Calculated properties

Calculations on Al8CuTi2 (No. 123) with DFT (PBEsol) yield a calculated band gap of 0.00 eV.